Computed values

an individual Mn adatom on Cu(110) at +3% (tensile) in-plane biaxial strain was studied in RPBE (remark: the same calculation in r2SCAN+rVV10 missed its lab check on metal adatoms; the adatom is metastable, as it's lower once it enters or rearranges the surface), where its adsorption energy from the free atom (negative if bound) equals -2.537 eV.